Q: What does LDA+SOC give for tetragonal TaVMoGa4 [I-4m2, tetragonal]?
A: The E_f is -0.17 eV/atom.

Task: estimate the BEEF-vdW result for Co2Al [P63/mmc].
Answer: E_f -0.18 eV/atom